First-principles data

r2SCAN+U predicts that CaMo3(BO3)4 (No. 5) has an elastic tensor component C46 of -16.8 GPa.

r²SCAN gives La5Si3O (P63/mcm) a crystal density of 5.66 g/cm^3.

r2SCAN+rVV10 predicts that K3Nd2TmSe6 (No. 12) has a VB1–VB2 splitting of 0.00 eV.

r2SCAN+rVV10 gives BaCeAgSe2S (Cmcm) a DOS effective mass md* of the conduction band of 0.85 m_0, a 300 K effective density of conduction-band states NC of 2e+19 cm^-3, a splitting between the lowest CB and the next like-spin CB of 0.19 eV, a m*_DOS,h of 25 m_0, an effective DOS Nv (T = 300 K) of 3.1e+21 cm^-3 and a VB1–VB2 splitting in the spin channel of the VBM of 0.00 eV.

HSE predicts that Cs2ReI2Br4 (I4/mmm) has a calculated minimum direct energy gap of 2.67 eV.

r2SCAN+rVV10 gives SrLuCuTe3 (No. 63) an a-axis hole mass mh,a of 0.31 m_0, a hole effective mass along the c axis of 0.57 m_0 and a mh* along b of 1.1 m_0.

r²SCAN predicts that RuGd-1212 (No. 127) has an atomic volume of 12.1 Å³/atom.

r²SCAN predicts that Au4GaGe (No. 123) has a plasma frequency of 7.64 eV, an rms electron group velocity at EF of 10.9 ×10⁵ m/s, a ρ·λ of 9.49 ×10⁻¹⁶ Ω m², a ħω_p,min of 7.56 eV, a largest principal plasma frequency of 7.68 eV and a ρ × λ (best axis) of 9.40 ×10⁻¹⁶ Ω m².